Computed values

We ran DFT-r2SCAN on YMg2Rh (space group Cmcm) and found that its ε2 at 0.5 eV excluding the intraband (Drude) term is 73, its ε2 at 0.75 eV excluding the intraband (Drude) term is 49, its ε2 at 1 eV excluding the intraband (Drude) term is 29, its ε2 at 1.25 eV excluding the intraband (Drude) term is 23, its ε2 at 1.5 eV excluding the intraband (Drude) term is 20 and its ε2 at 2 eV excluding the intraband (Drude) term is 15.
When TaV2Ru (space group F-43m) is calculated with DFT-r2SCAN, the ε2 at 3 eV excluding the intraband (Drude) term is 22 and the ε2 at 5 eV excluding the intraband (Drude) term is 16.
We ran DFT-r2SCAN on Sc3PSe2 (space group C2/m) and found that its ε2 at 0.5 eV excluding the intraband (Drude) term is 33, its ε2 at 0.75 eV excluding the intraband (Drude) term is 16, its ε2 at 1 eV excluding the intraband (Drude) term is 17, its ε2 at 1.25 eV excluding the intraband (Drude) term is 8.9, its ε2 at 1.5 eV excluding the intraband (Drude) term is 5.1 and its ε2 at 2 eV excluding the intraband (Drude) term is 3.3.
We ran DFT-r2SCAN on MAX-phase Ti2GeC and found that its ε2 at 3 eV excluding the intraband (Drude) term is 15 and its ε2 at 5 eV excluding the intraband (Drude) term is 12.